First-principles data

## rutile germanium(IV) oxide, arsenic-fluorine pair (As$_\text{Ge}$–F$_\text{O}$), charge +1, spin 1/2, about Cs symmetry, nucleus: Ge with 6 O at 1.84 to 1.93 Å, 2.84 Å from the atom with the most spin
PBEsol on HSE06 geometries results
remark: this charge is never the stable one
germanium-73 quadrupole coupling constant (QCC): 18.5 MHz
net spin within the atom's Voronoi cell: 0.008 electrons